Computed values

ωB97M-V//ωB97X-D3(BJ) gives the gas-phase ion-pair formation e⁻ + EtC≡CEt → CH3CH2CCCH2⁺ + CH3⁻ + e⁻ (parent molecule: 3-hexyne) (remark: not checked against measurements) a thermochemical threshold energy at 0 K of 10.89 eV.

B2GP-PLYP-D3(BJ)//ωB97X-D3(BJ) predicts that the gas-phase ion-pair formation e⁻ + Mo(Me-amd)2 → Mo(Me-amd)⁺ + Me-amd⁻ + e⁻ (Me-amd: N,N'-dimethylacetamidinato) (remark: not checked against measurements) has a thermochemical threshold energy at 0 K of 8.40 eV.

CCSD(T)//ωB97X-D3(BJ) gives the SrBr + Br⁻ channel of DEA to gaseous SrBr2 (remark: not checked against measurements) a thermochemical threshold energy at 0 K of 1.02 eV.

r2SCAN-D4//ωB97X-D3(BJ) gives the gas-phase dissociative electron attachment e⁻ + Ru(PhEt) → Ru⁻ + PhEt (PhEt: ethylbenzene) (remark: not checked against measurements; an atom's spin-orbit lowering may be too small) a thermochemical threshold energy at 0 K of 1.09 eV.

B2GP-PLYP-D3(BJ)//ωB97X-D3(BJ) predicts that dissociative ionization of gaseous PtI by electron impact to give Pt + I⁺ + 2 e⁻ (remark: not checked against measurements; includes a large, rough spin-orbit shift; a ground state's spin is unsure) has a thermochemical threshold energy at 0 K of 12.81 eV.

r2SCAN-D4//ωB97X-D3(BJ) predicts that e + TeH(C2H3) → TeH⁻ + C2H3 (dissociative attachment, gas phase) (remark: not checked against measurements) has a thermochemical threshold energy at 0 K of 0.42 eV.

PBE0-D3(BJ)//ωB97X-D3(BJ) predicts that the gas-phase dissociative ionization e⁻ + C2H5Br → CH2BrCH2 + H⁺ + 2 e⁻ (parent molecule: bromoethane) has a thermochemical threshold energy at 0 K of 17.69 eV.

r2SCAN-D4//ωB97X-D3(BJ) gives the gas-phase dissociative electron attachment e⁻ + SiF3(NEt2) → SiF2(NEt2)⁻ + F (remark: not checked against measurements) a thermochemical threshold energy at 0 K of 5.24 eV.

PBE0-D3(BJ)//ωB97X-D3(BJ) predicts that Ge(SiH3)3⁻ formation through loss of neutral SiH3 in DEA to gaseous Ge(SiH3)4 (remark: not checked against measurements) has a thermochemical threshold energy at 0 K of 0.43 eV.

PBE0-D3(BJ)//ωB97X-D3(BJ) gives dissociative electron ionisation of an isolated RuCl3Br molecule giving neutral RuCl2Br, Cl⁺ and 2 outgoing electrons (remark: not checked against measurements; a ground state's spin is unsure) a thermochemical threshold energy at 0 K of 15.40 eV.

PBE0-D3(BJ)//ωB97X-D3(BJ) gives the dissociative attachment of a free electron to MoClBr (gas phase, products MoBr⁻ and Cl) (remark: not checked against measurements) a thermochemical threshold energy at 0 K of 2.60 eV.

ωB97M-V//ωB97X-D3(BJ) predicts that the gas-phase dissociative electron attachment e⁻ + Ti(MeCp)Cl3 → TiCl3 + MeCp⁻ (remark: not checked against measurements) has a thermochemical threshold energy at 0 K of 1.38 eV.